When Y2ZrN3 (space group P-3m1) is calculated with PBEsol, the modulus of rigidity is 148 GPa and the Young's modulus is 357 GPa.